formula  symmetry  theory  largest unscreened (instantaneous) local moment along one axis within DMFT [μ_B]  largest screened local moment along one axis from paramagnetic DMFT [μ_B]  DMFT band gap in the paramagnetic phase [eV]
MnAsO₄·H₂O  No. 15  PBEsol+DMFT at 600 K, paramagnetic  4.00  3.9  2.1